Simulation summary

Task: estimate the r2SCAN result for an O atom (bonded to 2 In and 2 Zn; 4.00 Å from the defect) at an O vacancy holding one H (charge -1; as H on metal; the missing O was bonded to 2 In, 1 Ga and 1 Zn; nearest metals In at 1.9 Å, Ga at 1.9 Å, Zn at 2.0 Å, In at 2.7 Å and Ga at 3.6 Å) in amorphous InGaZnO4 (cooled at 270 K/ps) (remark: such values missed their lab check; a learned potential made the glass; it may ionize in a larger cell; metals trap two of the electrons, and in HSE06 such forms are almost never as stable as charge +1).
Answer: nuclear quadrupole coupling constant C_Q of ¹⁷O -3.48 MHz and quadrupolar asymmetry parameter η<sub>Q</sub> 0.47